DFT results

* MgZn2O3 (space group Cm), +1% uniaxial strain along [010]: PBE lattice constant a 11.90 Å, lattice constant b 3.330 Å, lattice constant c 7.720 Å, density 4.548 g/cm³, mean distance to the nearest neighbour 1.996 Å, shortest distance from Zn to its first shell of neighbours 2.000 Å